{"formula": "CF3 on the 2×1 Si(100) surface, each dimer half OH- and half H-terminated, with the OH ends all on one side of the row", "case": "coverage 0.85 per nm², reacted: split into CF2 (on Si) and F (on Si), 1 C-F bond opened", "xc": "HSE06-D3//r²SCAN+rVV10", "remark": "not checked against measurements; other products may be lower", "reactive adsorption energy from the gas (negative if exothermic) [eV]": -1.97}
{"formula": "the gas-phase dissociative electron attachment e⁻ + [CuH]2 → CuH⁻ + CuH", "xc": "ωB97M-V//ωB97X-D3(BJ)", "remark": "not checked against measurements", "0 K thermochemical limit for the reaction [eV]": 0.88}
{"formula": "a 2-atom Mo cluster on monolayer 1T-HfS2", "case": "lowest form found, unreacted with the surface", "xc": "PBEsol", "remark": "the same calculation in r2SCAN+rVV10 missed its lab check; rests on an intact structure that is metastable against reacting with the surface", "cluster binding energy per atom vs. separated adatoms on the surface (positive = bound) [eV]": -0.46, "ΔE for detaching one adatom to infinite separation on the surface [eV]": -0.91, "formation energy per atom with respect to bulk metal [eV]": 2.94, "cohesive energy per atom of the adsorbed cluster, including its bonding to the surface, vs. free atoms (positive = bound) [eV]": 4.18}
{"formula": "aqueous cleavage of the Ge-Si bond of Ge(OSiH3)3-SiH3 (a cluster model of SiGe under its native oxide) by F⁻", "case": "with 3 extra explicit water molecules and 1 M etchant, via an associative route", "xc": "ωB97M-V/C-PCM//B3LYP-D4", "remark": "this method missed its lab check; the change with temperature is unreliable; B3LYP-D4 and ωB97M-V disagree, so the saddle may be misplaced; ωB97M-V's barriers for Ge and SiGe are far above those from measured etch rates", "base-10 logarithm of the per-bond Eyring rate in s⁻¹ at 80 °C and an etchant concentration of 1 mol L⁻¹": -11.1}
{"formula": "amorphous InGaZnO4 (cooled at 3 K/ps)", "case": "O atom (bonded to 1 In, 1 Ga and 2 Zn; 3.11 Å from the defect) at an O vacancy holding one H (charge +1; as H on metal; the missing O was bonded to 1 In, 1 Ga and 2 Zn; nearest metals Ga at 1.9 Å, Zn at 2.1 Å, Zn at 2.5 Å, In at 2.6 Å and Ga at 3.5 Å)", "xc": "HSE06 on r²SCAN geometries", "remark": "such values missed their lab check; a learned potential made the glass", "¹⁷O quadrupole coupling C_Q (eQV_zz/h) [MHz]": 2.41}
{"formula": "Hf-substitutional Cr in freestanding ML 1T-HfSe2", "xc": "rev-vdW-DF2", "remark": "a shallow level, mostly set by the cell's size; depends on the cell's size; such values missed their lab check", "(0/-) defect level above the top of the valence band [eV]": 0.18, "(0/-) defect level below the bottom of the conduction band [eV]": 0.39, "absolute (0/-1) transition level (vacuum level = 0) [eV]": -5.51}
{"formula": "Cl⁺ fragment ion production via e⁻ + MoCl2(CO)2 → MoCl(CO)2 + Cl⁺ + 2e⁻ in the gas phase", "xc": "ωB97M-V//ωB97X-D3(BJ)", "remark": "not checked against measurements; a ground state's spin is unsure", "0 K thermochemical limit for the reaction [eV]": 16.97}
{"formula": "free-standing 2H-WS2 monolayer with an C interstitial inside the layer", "xc": "dielectric-dependent range-separated hybrid r²SCAN", "remark": "the same atoms are lower as another defect; one charge is never the lowest in HSE06 (negative U); such values missed their lab check", "(2+/+) defect level above the top of the valence band [eV]": 0.68, "(2+/+) defect level below the bottom of the conduction band [eV]": 2.25, "absolute (+2/+1) transition level (vacuum level = 0) [eV]": -5.75, "(+/0) defect level above the top of the valence band [eV]": 0.29, "(+/0) defect level below the bottom of the conduction band [eV]": 2.63, "absolute (+1/0) transition level (vacuum level = 0) [eV]": -6.14}